Computed values

compound	symmetry	case	theory	theoretical energy gap [eV]
Ba1 Hf2 O6 Sr1	P4/mmm	-	PBE	3.74
La1 N1	Fm3̄m	on the lattice of HoN	WC	0.00